cubic IrPSe (P213) by r²SCAN -> ion-clamped dielectric constant (r²SCAN) 14.25
LiCu3HfS4 (P-43m) by r²SCAN -> ion-clamped dielectric constant (r²SCAN) 5.77
rhombohedral Rb2Zn2W3O12 (R3) by r²SCAN -> ion-clamped dielectric constant (r²SCAN) 2.97
orthorhombic Au3SBr (Pmma) by r²SCAN -> ion-clamped dielectric constant (r²SCAN) 7.15